Simulation summary

At the r2SCAN+rVV10 level, a rearranged form of amorphous Si3N4 with F and NH, after adsorbing 5.2 HF per nm² (cell area 1.16 nm²) (remark: a rebuilt layer, which a real surface needn't reach; from a provisional projection; one patch of a glass that a learned potential made) shows a mean ICOHP of the intact back bonds to N before the modification (surface Si bonded to 1 F of the added atoms) of -7.86 eV and a mean ICOHP of the intact back bonds to N after the modification (surface Si bonded to 1 F of the added atoms) of -7.93 eV.